DFT (PBE) run on NbAsO5 (P4/nmm) (remark: doubtful) finished: lattice parameter c = 4.186 Å
DFT (PBEsol) run on tetragonal PbTiO3, Ba at the Pb position (BaPb), 1 of 6 replaced (remark: doubtful) finished: lattice parameter c = 4.178 Å, ΔV_atom/V_atom = -0.626 %
DFT (PBEsol) run on Si5C2Ge3 (Cm), P at the C position (PC) (site 1 of 2), 1 of 6 replaced (remark: doubtful) finished: lattice parameter c = 15.15 Å
DFT (PBEsol) run on t-Se, substitutional Sb (SbSe), 5.56% Sb-doped, under +1.6% (0001) epitaxial strain finished: lattice parameter c = 5.078 Å, mean dopant–neighbour distance over the 2 closest atoms = 2.657 Å, ΔV_atom/V_atom = 0.124 %
PBE+D3(BJ) run on MoTaS3Se (P3m1), I at the Se position (ISe), 1 of 4 replaced (remark: doubtful) finished: lattice parameter c = 12.12 Å
DFT (PBEsol) run on SnZnSeTe (R3m), Bi substituting for Sn, 1 in 7 (remark: doubtful) finished: lattice parameter c = 20.39 Å, ΔV_atom/V_atom = -1.034 %
DFT (PBE) run on MgCdPI (P3m1), As at the P position (AsP), at a (0001) biaxial strain of -1% (ordered structure's axes), site fraction 1/9 (remark: doubtful) finished: lattice parameter c = 8.244 Å, ΔV_atom/V_atom = 0.688 %
DFT (PBE) run on Pb4S2SeTe (Cm), As substituting for S (site 2 of 2), 25% As (remark: doubtful) finished: lattice parameter c = 7.636 Å, ΔV_atom/V_atom = 0.332 %
DFT (PBE) run on Sr5Ca3 (I4/mmm), La substituting for Ca (next to 2 Ca and 10 Sr), 1 in 12 (remark: doubtful) finished: lattice parameter c = 11.51 Å
rVV10 run on BN (P-6m2) (remark: doubtful) finished: lattice parameter c = 6.578 Å; vs experiment: a = 2.504, c = 6.674 Å (α-BN, graphite type)
DFT (PBEsol) run on lithium gallium sulfide (LiGaS2) (I-42d) (remark: doubtful) finished: lattice parameter c = 10.29 Å, mean distance to the closest neighbouring atom = 2.329 Å
DFT (PBEsol) run on CsKGeF6 (P3m1) (remark: doubtful) finished: lattice parameter c = 5.224 Å, mean bond length at the Cs site for 12-fold coordination = 3.137 Å
DFT (PBE) run on Cd5S2Se2Te (I-4m2), Ga at the Cd position (GaCd) (next to 2 Se and 2 Te), 20% Ga-doped finished: lattice parameter c = 29.56 Å, mean dopant–neighbour distance over the 4 closest atoms = 2.671 Å, ΔV_atom/V_atom = -1.308 %
PBE+D3(BJ) run on Nb2WMoS8 (P3m1), Ta substituting for Nb (site 1 of 2), 25% Ta (remark: doubtful) finished: lattice parameter c = 23.94 Å
PBE+D3(BJ) run on skippenite (Bi2Se2Te), As at the Se position (AsSe), 25% As-doped (remark: doubtful) finished: lattice parameter c = 28.76 Å
PBE+D3(BJ) run on K4SrSe2F2 (P4/mmm) (remark: doubtful) finished: lattice parameter c = 14.64 Å
rev-vdW-DF2 run on alpha-PbO (P4/nmm) (remark: doubtful) finished: lattice parameter c = 5.040 Å; vs experiment: a = 3.975, c = 5.023 Å (red, tetragonal, 300 K)
PBE+D3(BJ) run on β-InSe (P63/mmc), Pb substituting for In, 25% Pb (remark: doubtful) finished: lattice parameter c = 16.54 Å, mean dopant–neighbour distance over the 4 closest atoms = 2.965 Å, ΔV_atom/V_atom = -1.382 %
DFT (PBEsol) run on In2Ga2As3Sb (R3m), Si at the Ga position (SiGa) (site 2 of 2), 1 of 8 replaced (remark: doubtful) finished: lattice parameter c = 41.65 Å
PBE+D3(BJ) run on AlBNSb (P-6m2) (remark: doubtful) finished: lattice parameter c = 6.134 Å
DFT (PBE) run on TaSiC2 (R3m), B substituting for Si, 1 in 7 (remark: doubtful) finished: lattice parameter c = 16.55 Å, mean dopant–neighbour distance over the 4 closest atoms = 1.789 Å, ΔV_atom/V_atom = -2.102 %
DFT (PBEsol) run on Ba2Ag2PBi (P-6m2) (remark: doubtful) finished: lattice parameter c = 8.955 Å